r²SCAN+rVV10//rev-vdW-DF2 run on atomic H adsorbed on Ru(10-15) precovered with 1.8 PhEt per nm², 1.69 nm² cell, PhEt: ethylbenzene (remark: the same calculation in rev-vdW-DF2 missed its lab check on clean surfaces) finished: H2(g)-referenced formation energy = -0.76 eV
r²SCAN+rVV10 run on NH2/NH-terminated a-Si3N4 (4.3 NH2 nm⁻², 4.3 NH nm⁻²), etch step (*N)2(*NH)Si(NH2) + HF(g) → (*N)2(*NH)SiF + NH3(g) (HF replacing NH2, with a neighbouring group of the surface as the proton's relay), initial d(Si-N) = 1.71, 1.71, 1.81, 1.85 Å at the reacting Si, 1.71 Å bond broken, cell area 1.16 nm² (remark: this method missed its lab check on barriers; its edge-sharing tetrahedra may be unusually reactive; one patch of a glass that a learned potential made; one site of one small amorphous model; other bonds change too; the surface is metastable, as it has a lower form) finished: activation barrier (from an intermediate) = 1.38 eV, relative TS energy (separated reactants = 0) = 0.34 eV, reverse barrier from an intermediate = 1.79 eV
RPBE run on the asymmetric 81° grain boundary (5 -2 2)/(-9 5 -6) in L10 TiAl (remark: not checked against measurements; sensitive to the k-points) finished: GB energy = 0.96 J/m^2
PBEsol ΔSCF on r²SCAN+rVV10 geometries run on amorphous InGaZnO4 with 6.9 OH per nm², surface Ga atom (bonded to 4 O, and to O of the adsorbate; 2.4 Å below the adsorbate-free surface's top heavy atom) beside intact adsorbed HCOOH, coverage 0.86 per nm² (remark: its lab check passed, but had no case like this; one small patch, and a learned potential made the glass; the surface is metastable, as it has a lower form; its calibration, in a metal, may not carry over) finished: Ga 2p3/2 core-level binding energy (CLBE, from the surface's pre-adsorption vacuum level, aligned to one measured peak) = 1122.12 eV
HSE06 run on rutile TiO2 (P4_2/mnm, No. 136), Ag dopant on a Ti site, total spin moment of 1 μB in the 0 charge state and 0 μB in the -1 charge state, with a metastable structure in the 0 charge state (remark: the spin is unsure; depends on the cell's size; such barriers missed their lab check, and real ones can be far lower) finished: electron capture barrier from Marcus theory (initial charge state 0) = 1.00 eV
r2SCAN run on α-quartz SiO2 (P3221), vacancy of O next to a vacancy of O, charge 0 (remark: such values missed their lab check; the frozen core may make Si's shifts 10 to 20% too large) finished: initial-state Si 2p core-level binding energy shift relative to the pristine crystal for an atom 4.8 Å from the defect center = 0.10 eV
transition-state theory on r²SCAN+rVV10 run on hydroxylated bixbyite In2O3(111), with 3.4 bridging OH per nm², reaction O-H* + HfCl4 → O-HfCl3* + HCl (first ligand exchange), 1.78 nm² cell (remark: this method missed its lab check on barriers; the products lie above the transition state; the saddle may be that of another motion) finished: base-10 logarithm of the rate constant (s⁻¹) at 100 °C, with the adsorbed state as the initial state = -4.3, base-10 logarithm of the rate constant (s⁻¹) at 200 °C, with the adsorbed state as the initial state = -0.4, base-10 logarithm of the rate constant (s⁻¹) at 300 °C, with the adsorbed state as the initial state = 2.1, base-10 logarithm of the rate constant (s⁻¹) at 400 °C, with the adsorbed state as the initial state = 3.8
r²SCAN+rVV10//rev-vdW-DF2 run on dissociation of adsorbed CFO into adsorbed CF and O on Mo(110) (remark: not checked against measurements) finished: reaction energy relative to isolated adsorbed species, without coadsorbate interactions = -1.60 eV